Simulation summary

When polar orthorhombic (Pca21) HfO2 with Si on 6.25% of the cation sites ((001) film at -1% biaxial strain, one quasi-random Hf30Si2O64 cell, single domain, axis 1 the long one and 3 along the polarization as counted from fluorite) is calculated with r2SCAN+rVV10 (remark: not checked against measurements), the stiffness matrix element C44 is 89 GPa, the stiffness matrix element C55 is 67 GPa and the stiffness matrix element C66 is 115 GPa. When Hf0.5Zr0.5O2 (Pca2₁) ((111) thin film under +1% epitaxial strain, equal biaxial, one Hf16Zr16O64 SQS supercell, single-domain, Cartesian 1 along the longest lattice vector of the polar cell, 3 along +P with fluorite as the zero of polarization) is calculated with DFT (PBEsol) (remark: not checked against measurements), the stiffness matrix element C44 is 84 GPa, the stiffness matrix element C55 is 81 GPa and the stiffness matrix element C66 is 121 GPa. We ran r2SCAN+rVV10 on polar orthorhombic (Pca21) ZrO2 with N on 3.12% of the anion sites and F on 3.12% of the anion sites (zero stress, Zr32O60N2F2 supercell, single domain, axis 1 ∥ long axis, axis 3 ∥ P (fluorite reference)) (remark: not checked against measurements) and found that its stiffness matrix element C44 is 85 GPa, its stiffness matrix element C55 is 88 GPa and its stiffness matrix element C66 is 121 GPa. We ran DFT (PBEsol) on Pca2₁ ZrO2 with 6.25% Nd on cation sites, compensated by vacancies on 1.56% of O sites (σ = 0, Zr30Nd2O63 SQS (one configuration), monodomain, direction 1 = longest axis, direction 3 = +P defined from the fluorite structure) (remark: not checked against measurements) and found that its stiffness matrix element C44 is 76 GPa, its stiffness matrix element C55 is 72 GPa and its stiffness matrix element C66 is 103 GPa. We ran DFT-LDA on polar orthorhombic (Pca21) Hf0.5Zr0.5O2 with Ge on 6.25% of the cation sites ((111) film at -2% biaxial strain, one quasi-random Hf15Zr15Ge2O64 cell, single domain, axis 1 the long one and 3 along the polarization as counted from fluorite) (remark: not checked against measurements) and found that its stiffness matrix element C44 is 84 GPa, its stiffness matrix element C55 is 86 GPa and its stiffness matrix element C66 is 129 GPa. We ran r2SCAN+rVV10 on Pca2₁ HfO2 with 6.25% Gd on cation sites, compensated by vacancies on 1.56% of O sites ((001) thin film under +3% epitaxial strain, equal biaxial, one Hf30Gd2O63 SQS supercell, single-domain, Cartesian 1 along the longest lattice vector of the polar cell, 3 along +P with fluorite as the zero of polarization) (remark: not checked against measurements) and found that its stiffness matrix element C44 is 81 GPa, its stiffness matrix element C55 is 39 GPa and its stiffness matrix element C66 is 86 GPa. When Pca2₁ ZrO2 with 6.25% Ba on cation sites, compensated by vacancies on 3.12% of O sites ((001) thin film under +2% epitaxial strain, equal biaxial, one Zr30Ba2O62 SQS supercell, single-domain, Cartesian 1 along the longest lattice vector of the polar cell, 3 along +P with fluorite as the zero of polarization) is calculated with r2SCAN meta-GGA (remark: not checked against measurements), the stiffness matrix element C44 is 62 GPa, the stiffness matrix element C55 is 43 GPa and the stiffness matrix element C66 is 38 GPa. When ZrO2 (Pca2₁) doped with Si at 3.12% of the cation sublattice (σ = 0, Zr31SiO64 SQS (one configuration), monodomain, direction 1 = longest axis, direction 3 = +P defined from the fluorite structure) is calculated with DFT-LDA (remark: not checked against measurements), the stiffness matrix element C44 is 80 GPa, the stiffness matrix element C55 is 80 GPa and the stiffness matrix element C66 is 116 GPa. We ran r2SCAN meta-GGA on ZrO2 (Pca2₁) doped with Ti at 9.38% of the cation sublattice (σ = 0, Zr29Ti3O64 SQS (one configuration), monodomain, direction 1 = longest axis, direction 3 = +P defined from the fluorite structure) (remark: not checked against measurements) and found that its stiffness matrix element C44 is 78 GPa, its stiffness matrix element C55 is 61 GPa and its stiffness matrix element C66 is 104 GPa. When Pca2₁ Hf0.5Zr0.5O2 with 3.12% Ca on cation sites, compensated by vacancies on 1.56% of O sites ((111) thin film under -1% epitaxial strain, equal biaxial, one Zr16Hf15CaO63 SQS supercell, single-domain, Cartesian 1 along the longest lattice vector of the polar cell, 3 along +P with fluorite as the zero of polarization) is calculated with r2SCAN meta-GGA (remark: not checked against measurements), the stiffness matrix element C44 is 88 GPa, the stiffness matrix element C55 is 84 GPa and the stiffness matrix element C66 is 120 GPa. We ran r2SCAN meta-GGA on polar orthorhombic (Pca21) ZrO2 with La on 6.25% of the cation sites, Ge on 3.12% of the cation sites and compensating vacancies on 1.56% of the O sites (stress-free, one quasi-random Zr29La2GeO63 cell, single domain, axis 1 the long one and 3 along the polarization as counted from fluorite) (remark: not checked against measurements) and found that its stiffness matrix element C44 is 60 GPa, its stiffness matrix element C55 is 54 GPa and its stiffness matrix element C66 is 83 GPa. We ran DFT-LDA on polar orthorhombic (Pca21) ZrO2 with Gd on 3.12% of the cation sites and Ta on 3.12% of the cation sites (σ = 0, Zr30GdTaO64 SQS (one configuration), monodomain, direction 1 = longest axis, direction 3 = +P defined from the fluorite structure) (remark: not checked against measurements) and found that its stiffness matrix element C44 is 86 GPa, its stiffness matrix element C55 is 92 GPa and its stiffness matrix element C66 is 129 GPa. We ran DFT-LDA on Pca2₁ HfO2 with 6.25% La on cation sites, compensated by vacancies on 1.56% of O sites ((001) thin film under -3% epitaxial strain, equal biaxial, one Hf30La2O63 SQS supercell, single-domain, Cartesian 1 along the longest lattice vector of the polar cell, 3 along +P with fluorite as the zero of polarization) (remark: not checked against measurements) and found that its stiffness matrix element C44 is 92 GPa, its stiffness matrix element C55 is 99 GPa and its stiffness matrix element C66 is 142 GPa. We ran r2SCAN meta-GGA on Pca2₁ ZrO2 with 12.5% La on cation sites, compensated by vacancies on 3.12% of O sites ((111) thin film under 0% epitaxial strain, equal biaxial, one Zr28La4O62 SQS supercell, single-domain, Cartesian 1 along the longest lattice vector of the polar cell, 3 along +P with fluorite as the zero of polarization) (remark: not checked against measurements; the polar phase is strongly distorted) and found that its stiffness matrix element C44 is 65 GPa, its stiffness matrix element C55 is 53 GPa and its stiffness matrix element C66 is 72 GPa. We ran DFT-LDA on Pca2₁ Hf0.5Zr0.5O2 with 3.12% Zn on cation sites, compensated by vacancies on 1.56% of O sites ((001) thin film under -2% epitaxial strain, equal biaxial, one Zr16Hf15ZnO63 SQS supercell, single-domain, Cartesian 1 along the longest lattice vector of the polar cell, 3 along +P with fluorite as the zero of polarization) (remark: not checked against measurements) and found that its stiffness matrix element C44 is 84 GPa, its stiffness matrix element C55 is 94 GPa and its stiffness matrix element C66 is 138 GPa. When ZrO2 (Pca2₁) doped with Ti at 12.5% of the cation sublattice ((111) thin film under +2% epitaxial strain, equal biaxial, one Zr28Ti4O64 SQS supercell, single-domain, Cartesian 1 along the longest lattice vector of the polar cell, 3 along +P with fluorite as the zero of polarization) is calculated with r2SCAN+rVV10 (remark: not checked against measurements; the polar phase is strongly distorted), the stiffness matrix element C44 is 73 GPa, the stiffness matrix element C55 is 28 GPa and the stiffness matrix element C66 is 82 GPa. When ZrO2 in the polar orthorhombic Pca2_1 structure doped with Ge at 6.25% of cation sites and containing uncompensated O vacancies at 3.12% of O sites (σ = 0, Zr30Ge2O62 SQS (one configuration), monodomain, direction 1 = longest axis, direction 3 = +P defined from the fluorite structure) is calculated with r2SCAN meta-GGA (remark: not checked against measurements), the stiffness matrix element C44 is 78 GPa, the stiffness matrix element C55 is 70 GPa and the stiffness matrix element C66 is 94 GPa. We ran r2SCAN meta-GGA on polar orthorhombic (Pca21) Hf0.5Zr0.5O2 with Ce on 6.25% of the cation sites ((111) film at -2% biaxial strain, one quasi-random Hf15Zr15Ce2O64 cell, single domain, axis 1 the long one and 3 along the polarization as counted from fluorite) (remark: not checked against measurements) and found that its stiffness matrix element C44 is 90 GPa, its stiffness matrix element C55 is 90 GPa and its stiffness matrix element C66 is 129 GPa. We ran HSE06 hybrid DFT on Pca2₁ ZrO2 with Ce on 12.5% of the cation sites, clustered on neighbouring sites (zero stress, Zr28Ce4O64 supercell, single domain, axis 1 ∥ long axis, axis 3 ∥ P (fluorite reference)) (remark: not checked against measurements) and found that its stiffness matrix element C44 is 83 GPa, its stiffness matrix element C55 is 71 GPa and its stiffness matrix element C66 is 106 GPa. We ran r2SCAN meta-GGA on La,Y-codoped polar orthorhombic (Pca2_1) ZrO2 with La on 3.12% and Y on 3.12% of the cation sites and compensating vacancies on 1.56% of the O sites (σ = 0, Zr30LaYO63 SQS (one configuration), monodomain, direction 1 = longest axis, direction 3 = +P defined from the fluorite structure) (remark: not checked against measurements) and found that its stiffness matrix element C44 is 81 GPa, its stiffness matrix element C55 is 75 GPa and its stiffness matrix element C66 is 107 GPa. We ran HSE06 hybrid DFT on polar orthorhombic (Pca21) HfO2 with Pr on 12.5% of the cation sites and compensating vacancies on 3.12% of the O sites (stress-free, one quasi-random Hf28Pr4O62 cell, single domain, axis 1 the long one and 3 along the polarization as counted from fluorite) (remark: not checked against measurements; the polar phase is strongly distorted) and found that its stiffness matrix element C44 is 76 GPa, its stiffness matrix element C55 is 58 GPa and its stiffness matrix element C66 is 82 GPa. When Pca2₁ HfO2 with 6.25% Gd on cation sites, compensated by vacancies on 1.56% of O sites (σ = 0, Hf30Gd2O63 SQS (one configuration), monodomain, direction 1 = longest axis, direction 3 = +P defined from the fluorite structure) is calculated with HSE06 hybrid DFT (remark: not checked against measurements), the stiffness matrix element C44 is 92 GPa, the stiffness matrix element C55 is 78 GPa and the stiffness matrix element C66 is 118 GPa. We ran HSE06 hybrid DFT on ZrO2 (Pca2₁) doped with Sn at 6.25% of the cation sublattice (σ = 0, Zr30Sn2O64 SQS (one configuration), monodomain, direction 1 = longest axis, direction 3 = +P defined from the fluorite structure) (remark: not checked against measurements) and found that its stiffness matrix element C44 is 88 GPa, its stiffness matrix element C55 is 70 GPa and its stiffness matrix element C66 is 115 GPa. We ran r2SCAN+rVV10 on Pca2₁ HfO2 with 6.25% Mn on cation sites, compensated by vacancies on 3.12% of O sites (σ = 0, Hf30Mn2O62 SQS (one configuration), monodomain, direction 1 = longest axis, direction 3 = +P defined from the fluorite structure) (remark: not checked against measurements) and found that its stiffness matrix element C44 is 85 GPa, its stiffness matrix element C55 is 83 GPa and its stiffness matrix element C66 is 118 GPa. When Pca2₁ Hf0.5Zr0.5O2 with 6.25% Y on cation sites, compensated by vacancies on 1.56% of O sites ((001) thin film under 0% epitaxial strain, equal biaxial, one Hf15Zr15Y2O63 SQS supercell, single-domain, Cartesian 1 along the longest lattice vector of the polar cell, 3 along +P with fluorite as the zero of polarization) is calculated with r2SCAN meta-GGA (remark: not checked against measurements), the stiffness matrix element C44 is 85 GPa, the stiffness matrix element C55 is 77 GPa and the stiffness matrix element C66 is 114 GPa. We ran r2SCAN+rVV10 on Pca2₁ Hf0.5Zr0.5O2 with 6.25% Ca on cation sites, compensated by vacancies on 3.12% of O sites ((111) thin film under +2% epitaxial strain, equal biaxial, one Hf15Zr15Ca2O62 SQS supercell, single-domain, Cartesian 1 along the longest lattice vector of the polar cell, 3 along +P with fluorite as the zero of polarization) (remark: not checked against measurements) and found that its stiffness matrix element C44 is 73 GPa, its stiffness matrix element C55 is 57 GPa and its stiffness matrix element C66 is 86 GPa. When Pca2₁ HfO2 with 3.12% Sr on cation sites, compensated by vacancies on 1.56% of O sites ((001) thin film under -2% epitaxial strain, equal biaxial, one Hf31SrO63 SQS supercell, single-domain, Cartesian 1 along the longest lattice vector of the polar cell, 3 along +P with fluorite as the zero of polarization) is calculated with DFT (PBEsol) (remark: not checked against measurements), the stiffness matrix element C44 is 91 GPa, the stiffness matrix element C55 is 94 GPa and the stiffness matrix element C66 is 135 GPa. We ran DFT-LDA on polar orthorhombic (Pca21) HfO2 with Al on 12.5% of the cation sites and Nb on 12.5% of the cation sites (σ = 0, Hf24Al4Nb4O64 SQS (one configuration), monodomain, direction 1 = longest axis, direction 3 = +P defined from the fluorite structure) (remark: not checked against measurements) and found that its stiffness matrix element C44 is 77 GPa, its stiffness matrix element C55 is 69 GPa and its stiffness matrix element C66 is 112 GPa. When Pca2₁ Hf0.5Zr0.5O2 with 12.5% Sc on cation sites, compensated by vacancies on 3.12% of O sites (σ = 0, Hf14Zr14Sc4O62 SQS (one configuration), monodomain, direction 1 = longest axis, direction 3 = +P defined from the fluorite structure) is calculated with DFT-LDA (remark: not checked against measurements; the polar phase is strongly distorted), the stiffness matrix element C44 is 67 GPa, the stiffness matrix element C55 is 57 GPa and the stiffness matrix element C66 is 92 GPa. When polar orthorhombic (Pca21) ZrO2 with Y on 6.25% of the cation sites and compensating vacancies on 1.56% of the O sites ((111) film at +1% biaxial strain, one quasi-random Zr30Y2O63 cell, single domain, axis 1 the long one and 3 along the polarization as counted from fluorite) is calculated with DFT-LDA (remark: not checked against measurements), the stiffness matrix element C44 is 77 GPa, the stiffness matrix element C55 is 71 GPa and the stiffness matrix element C66 is 106 GPa. We ran DFT (PBEsol) on polar orthorhombic (Pca21) Hf0.5Zr0.5O2 with Sn on 6.25% of the cation sites and uncompensated vacancies on 1.56% of the O sites (stress-free, one quasi-random Hf15Zr15Sn2O63 cell, single domain, axis 1 the long one and 3 along the polarization as counted from fluorite) (remark: not checked against measurements) and found that its stiffness matrix element C44 is 81 GPa, its stiffness matrix element C55 is 80 GPa and its stiffness matrix element C66 is 114 GPa. We ran DFT (PBEsol) on polar orthorhombic (Pca21) Hf0.5Zr0.5O2 with Te on 12.5% of the cation sites (stress-free, one quasi-random Hf14Zr14Te4O64 cell, single domain, axis 1 the long one and 3 along the polarization as counted from fluorite) (remark: not checked against measurements) and found that its stiffness matrix element C44 is 86 GPa, its stiffness matrix element C55 is 88 GPa and its stiffness matrix element C66 is 110 GPa.